Computed values

compound & case & theory & remark & result \\
\hline
amorphous In-Zn oxide (In:Zn = 1:1) & O atom (bonded to 4 In; 3.46 Å from the defect) at an O vacancy (charge 0; the missing O was bonded to 2 In and 2 Zn; nearest metals In at 1.7 Å, In at 2.0 Å, Zn at 2.1 Å, Zn at 2.5 Å and In at 3.6 Å) & HSE06 on r2SCAN geometries & such values missed their lab check; a learned potential made the glass & ¹⁷O quadrupolar coupling constant C_Q -2.39 MHz \\
amorphous In-Ga oxide (In:Ga = 1:2) & O atom (bonded to 4 Ga; 3.16 Å from the defect) at an O vacancy (charge 0; the missing O was bonded to 1 In and 2 Ga; nearest metals In at 1.6 Å, Ga at 1.7 Å, Ga at 2.4 Å, Ga at 3.2 Å and Ga at 3.7 Å) & LAK on r2SCAN geometries & such values missed their lab check; a learned potential made the glass; the sign means little, as η is near 1 & ¹⁷O quadrupolar coupling constant C_Q -2.54 MHz \\
amorphous In-Zn oxide (In:Zn = 2:1) & O atom (bonded to 5 In; to 4 In without the defect; 3.37 Å from the defect) at interstitial H (charge +1; as a hydroxyl; nearest metals In at 2.6 Å, In at 2.7 Å, In at 3.0 Å, In at 3.1 Å and In at 3.1 Å) & HSE06 on r2SCAN geometries & such values missed their lab check; a learned potential made the glass; includes a lasting rearrangement of the glass & ¹⁷O quadrupolar coupling constant C_Q 1.24 MHz \\
amorphous Ga-Zn-O with Ga:Zn = 1:2 & O atom (bonded to 1 Ga and 3 Zn; 3.98 Å from the defect) at an O vacancy holding one H (charge -1; as H on metal; the missing O was bonded to 1 Ga and 3 Zn; nearest metals Ga at 1.7 Å, Zn at 1.9 Å, Zn at 2.1 Å, Zn at 2.3 Å and Ga at 3.5 Å) & r2SCAN & such values missed their lab check; a learned potential made the glass; metals trap two of the electrons, and in HSE06 such forms are almost never as stable as charge +1 & ¹⁷O quadrupolar coupling constant C_Q -2.71 MHz; EFG asymmetry parameter η 0.25 \\
amorphous Ga-Zn-O with Ga:Zn = 5:1 & O atom (bonded to 3 Ga at 1.89 to 1.97 Å), defect-free, melt-quenched sample 5 & r2SCAN with semicore states & such values missed their lab check; a learned potential made the glass & ¹⁷O quadrupolar coupling constant C_Q 5.59 MHz \\
amorphous phase of In-Ga-Zn-O with 3:1:1 cation stoichiometry & O atom (bonded to 3 In and 1 Ga at 1.90 to 2.38 Å), defect-free, melt-quenched sample 6 & LAK on r2SCAN geometries & such values missed their lab check; a learned potential made the glass & ¹⁷O quadrupolar coupling constant C_Q 2.14 MHz \\
amorphous In-Ga-Zn oxide (In:Ga:Zn = 3:2:1) & O atom (bonded to 1 In, 1 Ga and 2 Zn at 1.86 to 2.46 Å), defect-free, quenched sample 4 & LAK on r2SCAN geometries & such values missed their lab check; a learned potential made the glass & ¹⁷O quadrupolar coupling constant C_Q 3.59 MHz \\
amorphous In-Ga-O with In:Ga = 1:5 & O atom (bonded to 3 Ga at 1.86 to 2.03 Å), defect-free, melt-quenched sample 6 & LAK on r2SCAN geometries & such values missed their lab check; a learned potential made the glass & ¹⁷O quadrupolar coupling constant C_Q 3.91 MHz \\
non-crystalline Ga2O3 & O atom (bonded to 4 Ga; to 3 Ga without the defect; 2.11 Å from the defect) at an O vacancy holding one H (charge -1; as H on metal; the missing O was bonded to 3 Ga; nearest metals Ga at 1.7 Å, Ga at 1.7 Å, Ga at 2.0 Å, Ga at 3.3 Å and Ga at 3.3 Å) & HSE06 on r2SCAN geometries & such values missed their lab check; a learned potential made the glass; metals trap two of the electrons & ¹⁷O quadrupolar coupling constant C_Q 3.47 MHz \\
amorphous phase of In-Ga-Zn-O with 1:1:2 cation stoichiometry & O atom (bonded to 1 Ga and 2 Zn; 2.43 Å from the defect) at interstitial H (charge +1; as a hydroxyl; nearest metals In at 2.7 Å, In at 2.8 Å, Zn at 2.9 Å, Zn at 2.9 Å and Ga at 3.1 Å) & r2SCAN & such values missed their lab check; a learned potential made the glass & ¹⁷O quadrupolar coupling constant C_Q -4.56 MHz; EFG asymmetry parameter η 0.80 \\
amorphous In-Ga-Zn oxide (In:Ga:Zn = 1:3:2) & O atom (bonded to 2 In and 1 Ga; 2.81 Å from the defect) at an O vacancy (charge +2; the missing O was bonded to 1 In, 1 Ga and 2 Zn; nearest metals Ga at 2.0 Å, Zn at 2.1 Å, Zn at 2.5 Å, In at 2.7 Å and Ga at 3.5 Å) & r2SCAN & such values missed their lab check; a learned potential made the glass; includes a lasting rearrangement of the glass & ¹⁷O quadrupolar coupling constant C_Q 4.12 MHz; EFG asymmetry parameter η 0.68 \\
amorphous In-Ga-Zn oxide (In:Ga:Zn = 2:3:1) & O atom (bonded to 2 In and 1 Ga; 3.39 Å from the defect) at an O vacancy holding one H (charge +1; as H on metal; the missing O was bonded to 1 In and 2 Ga; nearest metals Ga at 1.8 Å, In at 2.2 Å, Ga at 2.5 Å, Ga at 3.4 Å and Ga at 3.8 Å) & LAK on r2SCAN geometries & such values missed their lab check; a learned potential made the glass & ¹⁷O quadrupolar coupling constant C_Q -3.45 MHz \\